Computed values

## monoclinic wolframite scandium niobate
r2SCAN results
elastic Debye temperature θ_D: 559.5 K